DFT results

## methyl-functionalized amorphous SiO2 (model of SiOCH) with 2.8 Si-CH3/nm² and 1.4 OH/nm², tricarbonyl(2,3-dimethylbutadiene)ruthenium adsorbed on a full inhibitor layer of (dimethylamino)trimethylsilane (bound by SiMe3(NMe2) + H* → SiC3H9* + C2H7N; 0.7 per nm²), in-plane cell area 1.45 nm²
transition-state theory on optB88-vdW//r²SCAN+rVV10 results
remark: not checked against measurements; one patch of a glass that a learned potential made; the slab may have a lower form; with estimated vibrations
log10(k_des/s⁻¹) for molecular desorption at 150 °C: 10.3
log10(k_des/s⁻¹) for molecular desorption at 250 °C: 11.9
log10(k_des/s⁻¹) for molecular desorption at 350 °C: 12.9

## bare TiN(100) surface, bis(ethylcyclopentadienyl)ruthenium adsorbed on a full inhibitor layer of benzotriazole (bound by benzotriazole → C6H4N3* + ½ H2; 5.0 per nm²), in-plane cell area 1.78 nm²
transition-state theory on rev-vdW-DF2//r²SCAN+rVV10 results
remark: not checked against measurements; with estimated vibrations
log10(k_des/s⁻¹) for molecular desorption at 150 °C: 12.1

## a-Al2O3 with a surface OH coverage of 7.2 per nm², MoO2Cl2 adsorbed on a full inhibitor layer of butylphosphonic acid (bound by BuPO3H2 + OH* → PC4H10O3* + H2O; 5.4 per nm²), in-plane cell area 1.11 nm²
transition-state theory on ωB97M-V//r²SCAN+rVV10 results
remark: not checked against measurements; one patch of a glass that a learned potential made; the reference layer relaxed to a lower form; the slab has a lower form; with estimated vibrations
log10(k_des/s⁻¹) for molecular desorption at 250 °C: 12.8

## H-passivated Si(100)-2×1 with each dimer atom bonded to one H, tetrakis(ethylmethylamido)hafnium adsorbed, in-plane cell area 1.18 nm²
transition-state theory on rev-vdW-DF2//r²SCAN+rVV10 results
remark: not checked against measurements
log10(k_des/s⁻¹) for molecular desorption at 150 °C: 11.7

## pristine Ru(0001), (1-ethyl-1,4-cyclohexadiene)(ethylbenzene)ruthenium adsorbed on a full inhibitor layer of 3-hexyne (bound by hexyne → C6H9* + ½ H2; 3.2 per nm²), less one molecule per cell,, in-plane cell area 1.57 nm²
transition-state theory on r²SCAN+rVV10 results
remark: not checked against measurements; with estimated vibrations
log10(k_des/s⁻¹) for molecular desorption at 150 °C: 12.2

## pristine Mo(110), bis(ethylcyclopentadienyl)ruthenium adsorbed on a full inhibitor layer of butanal (bound by butanal → C4H7O* + ½ H2; 5.9 per nm²), in-plane cell area 1.54 nm²
transition-state theory on r²SCAN+rVV10 results
remark: not checked against measurements; with estimated vibrations
log10(k_des/s⁻¹) for molecular desorption at 150 °C: 12.2

## a-HfO2 with a surface OH coverage of 6.7 per nm², tetrakis(dimethylamido)hafnium adsorbed on a full inhibitor layer of methanethiol (bound by MeSH + OH* → CH3S* + H2O; 3.3 per nm²), in-plane cell area 1.19 nm²
transition-state theory on optB88-vdW//r²SCAN+rVV10 results
remark: not checked against measurements; one patch of a glass that a learned potential made; with estimated vibrations
log10(k_des/s⁻¹) for molecular desorption at 150 °C: 11.7

## non-crystalline Si3N4 with 4.3 surface NH2 and 4.3 surface NH per square nanometer, tetrakis(dimethylamido)hafnium adsorbed on a full inhibitor layer of 2,2,6,6-tetramethyl-3,5-heptanedione (enol) (bound by Hthd + NH2* → C11H19O2* + NH3; 1.7 per nm²), in-plane cell area 1.16 nm²
transition-state theory on HSE06-D3(BJ)//r²SCAN+rVV10 results
remark: not checked against measurements; one patch of a glass that a learned potential made; the slab has a lower form; with estimated vibrations
log10(k_des/s⁻¹) for molecular desorption at 150 °C: 12.2

## pristine Cu(111), methoxo(methyl)bis(methylcyclopentadienyl)hafnium adsorbed on a full inhibitor layer of butylphosphonic acid (bound by BuPO3H2 → PC4H10O3* + ½ H2; 5.4 per nm²), less one molecule per cell,, in-plane cell area 1.48 nm²
transition-state theory on optB88-vdW//r²SCAN+rVV10 results
remark: not checked against measurements; the reference layer relaxed to a lower form; with estimated vibrations
log10(k_des/s⁻¹) for molecular desorption at 150 °C: 10.3
log10(k_des/s⁻¹) for molecular desorption at 250 °C: 12.0
log10(k_des/s⁻¹) for molecular desorption at 350 °C: 13.0

## pristine W(110), tetrakis(ethylmethylamido)hafnium adsorbed on a full inhibitor layer of bis(dimethylamino)dimethylsilane (bound by SiMe2(NMe2)2 → SiC4H12N* + C2H6N*; 1.3 per nm²), in-plane cell area 1.48 nm²
transition-state theory on optB88-vdW//r²SCAN+rVV10 results
remark: not checked against measurements; with estimated vibrations
log10(k_des/s⁻¹) for molecular desorption at 150 °C: 9.0
log10(k_des/s⁻¹) for molecular desorption at 250 °C: 11.2
log10(k_des/s⁻¹) for molecular desorption at 350 °C: 12.7